Simulation summary

An O dopant on a P site (O_P) in NbP [P6_3/mmc, #194] (5.56% O) was studied in DFT-PBEsol, where its N(E) within ~0.4 eV of E_F equals 0.405 states/eV per atom.
AuAg (11-20) [R-3m, #166] (4.4 Å film) was studied in DFT-PBE, where its mean nearest-neighbor separation equals 2.885 angstrom, its separation of the film's two opposite outermost atomic planes equals 2.873 angstrom and its minimum interatomic distance equals 2.866 angstrom.
Within MACE-MPA-0 (machine-learned potential), a neutral O vacancy defect (Vac_O) (site 1 of 7) in Mg2Zn5O7 [R3m, #160] (42-atom cell, from the pure elements) is found to have an E_form of 5.87 eV.
Within DFT (r2SCAN), AlHf2NbO8 [I-4, #82] is found to have a mean atomic volume of 10.4 Å3/atom.
Measurements on In (I4/mmm) find a density of 7.31 g/cm³ (face-centred tetragonal, 293 K). In [I4/mmm] was studied in DFT (r2SCAN), where its theoretical density equals 7.237 g/cm3 and its mean nearest-neighbor separation equals 3.307 angstrom.
A neutral H interstitial in 4H-Ge [P63/mmc] (32-atom cell, from the pure elements) was studied in MACE-MPA-0 (machine-learned potential), where its E_form equals 1.17 eV.
Within PBE+D3, GaAlNAs [R3m, #160] is found to have a N(E) within ~0.2 eV of E_F of 0.147 states/eV per atom.
Within DFT-PBEsol, an Al dopant on a Si site (Al_Si) (site 4 of 5) in TaSi5C6 [P3m1, #156] (1 in 20) is found to have a N(E) within ~0.4 eV of E_F of 0.178 states/eV per atom.
Experimentally, AgCl (Fm-3m) has a band gap of 3.25 eV (0 K, indirect). rock-salt AgCl [Fm-3m] was studied in WC, where its calculated E_g equals 0.71 eV.
Within DFT-PBEsol, CuAu-ordered Ga0.5Al0.5As [P-4m2, #115] is found to have a mean atomic volume of 22.8 Å3/atom.
Within r2SCAN+D3(BJ), a 2D form of GaTe [R3m, #160] (1 layer) is found to have an electron band mass of 0.27 m0.
ordered Hf0.75Ti0.25S2 [P2/m, #10] was studied in PET-OMat-S+D3(BJ) (machine-learned potential), where its mean atomic volume equals 20.8 Å3/atom.
quadruple perovskite SrCu3Sn4O12 was studied in PBEsol+U, where its calculated widest gap in the density of states around E_F equals 1.471 eV and its calculated HOMO-LUMO gap equals 1.471 eV.
Within DFT-PBE, the (100) surface of HgGeSe2 [Pmn21] (7.8 Å film) is found to have an ionisation energy of 5.44 eV.
Within DFT-PBE, a neutral S-on-Ga antisite (S_Ga) in a sheet of GaS (36-atom cell) is found to have a distance between the outermost atomic planes of 5.289 angstrom, an average outward displacement of the defect's nearest neighbors of 0.161 angstrom and a largest host-atom relaxation distance of 0.580 angstrom.
Neutral interstitial Se (Se_i) in Cu2OSe [P-4m2, #115] (32-atom cell) was studied in DFT-PBE, where its largest host-atom relaxation distance equals 1.608 angstrom.
The (11-20) surface of trigonal BaSi2 [P-3m1] (12.2 Å film) was studied in RPBE (remark: doubtful: it includes the strain energy of another functional's geometry), where its specific surface energy equals 0.29 J/m2.
Within DFT (r2SCAN), Pt substituting for Ni in CoNiSi4 [P4/mmm] (1 in 4) is found to have a N(E) within ~0.4 eV of E_F of 0.178 states/eV per atom.
Within DFT-PBEsol, ordered Cd0.6Zn0.4S (010) [Cm, #8] (4.0 Å film) is found to have an ionisation energy of 6.10 eV.
RbSn2AsBr2 [P-6m2, #187] was studied in DFT (r2SCAN), where its calculated HOMO-LUMO gap equals 0.030 eV.
When NaCrSe2 (R-3m) is measured, the ordered moment is 2.3 μB (for Cr, neutron diffraction). NaCrSe2 [R-3m] was studied in DFT (LDA), where its largest atomic spin magnetic moment equals 2.765 Bohr magnetons.
Within DFT (r2SCAN), the (111) surface of CrAu3 [Pm-3m] (4.7 Å film) (remark: doubtful) is found to have a WF of 4.94 eV.
A neutral Cu vacancy defect (Vac_Cu) in AlCu [P-6m2, #187] (36-atom cell, Cu-rich) was studied in vdW-DF-C09 (remark: doubtful: it includes the strain energy of another functional's geometry), where its E_form equals 0.77 eV.
TiNbO4 (010) [Cmmm, #65] (6.8 Å film) was studied in DFT-PBE (remark: doubtful: it includes the strain energy of another functional's geometry), where its specific surface energy equals 0.55 J/m2.